MnNi₂Zn (100) [I4/mmm, no. 139], 7.5-Å-thick slab / HSE12s (remark: doubtful: the cells may be in different spin or electronic states, so their differences needn't come from the stated change) / DOS near E_F (about ±0.2 eV) 0.281 states/eV per atom / spin polarization ratio near the Fermi energy -20.19 %
YScCu₂ [P4/mmm, no. 123] / DFT-LDA (remark: doubtful: it includes the strain energy of another functional's geometry) / E_form -0.2 eV/atom
Au₂PdSn [I-4m2, no. 119] / r²SCAN / cell volume per atom 18 Å³/atom
RuRhNi₃ [Cm, no. 8] / PET-OMat-S (machine-learned potential) / cell volume per atom 12 Å³/atom
lead hexafluorozirconate (PbZrF₆), (110) film, around 9 angstroms thick, outermost fluorine swapped out for bromine / WC / IP 7.1 eV
MgHf₂Ni₄Al (10-10) [P-3m1, no. 164], 3.6-Å-thick slab / GGA-PBEsol / E_vac − E_F 3.9 eV
Mn₄GeS₈, (001) film, roughly 14 angstroms thick, using the ordered phase's crystallographic axes / r²SCAN (remark: doubtful) / E_vac − E_F 5.0 eV
La2Cu2Al3Ga3 [C2] / SG4 / cell volume per atom 19 Å³/atom
Hf₂Au₈Zn (001) [Immm, no. 71], 6.3-Å-thick slab / r²SCAN / DOS near E_F (about ±0.2 eV) 0.268 states/eV per atom
LaPtAuSi₂ (100) [P4/nmm, no. 129], 10.8-Å-thick slab / SCAN+rVV10 / theoretical energy band gap 0.0 eV
TiMoCu (100) [P4/nmm, no. 129], 7.8-Å-thick slab / DFT-LDA / E_vac − E_F 3.9 eV
MoNi₂ [I4/mmm, no. 139] / GGA-PBEsol / DOS near E_F (about ±0.2 eV) 1.023 states/eV per atom / mean Fermi velocity ⟨v_F⟩ 3.245 10⁵ m/s / shear modulus (VRH average) 107.3 GPa / E_Hill 281.2 GPa / elastic stiffness coefficient c11 415.9 GPa / elastic stiffness coefficient c12 138.9 GPa
tungstia (WO₃) [P-42₁m, no. 113], Zn substituting for W, site fraction 1/8 / r²SCAN (remark: doubtful) / substitutional energy 11.2 eV
H₂Cu₃O₂F₄ [P2₁/c, no. 14], S substituting for O, site fraction 1/8 / MN15 (remark: not the ground state; doubtful) / theoretical width of the largest electronic gap close to E_F 4.904 eV / theoretical HOMO-LUMO gap 4.904 eV / net spin magnetic moment per cell 10 Bohr magnetons / highest spin magnetic moment among all atomic sites 0.786 Bohr magnetons
BeZn3Te4 [P-4m2], P substituting for Te (next to 2 Be and 2 Zn), 1 in 16 / HSE / theoretical width of the largest electronic gap close to E_F 2.570 eV / theoretical HOMO-LUMO gap 0.000 eV
BaVF6 [R-3], (11-20) surface, 7.4 Å film / HSE / magnetic moment 0.1 Bohr magnetons per atom